| Crystal | Case | Functional | Remark | Result |
|---|---|---|---|---|
| a shorted capacitor of polar (Pca21) Hf0.5Zr0.5O2 (001) between Mo(110) electrodes | 8 cation planes thick, ordered alloy, bcc Mo strained to fit the film, abrupt single-domain model, polarization counted from cubic fluorite, polarized from bottom to top, with one added H atom between cation planes 3 and 4 from the bottom, one per 79 Å², neutral cell | LDA on r2SCAN+rVV10 geometries | not checked against measurements | formation energy of the added H, relative to H2 at 0 K, uncorrected 0.84 eV |
| a shorted capacitor of wurtzite Al0.67Sc0.33N (0001) between Ti-ended TiN(111) electrodes | 8 cation planes thick, ordered alloy with zigzag chains of the rarer cation, rock-salt TiN strained to fit the film, abrupt single-domain model, polarized from bottom to top, with one added H atom in the top electrode, one per 55 Å², neutral cell | r2SCAN+rVV10 | not checked against measurements; the electrode is strained by up to 5.6% | formation energy of the added H, relative to H2 at 0 K, uncorrected 2.80 eV; electron donation from the defect to the bottom electrode (BE) atoms by Bader partitioning -0.04; ΔN_e (Bader, defect to top electrode's own atoms) -0.35; Bader charge of the added H -0.35 e; depth of the added H past the electrode's first metal plane 1.88 Å |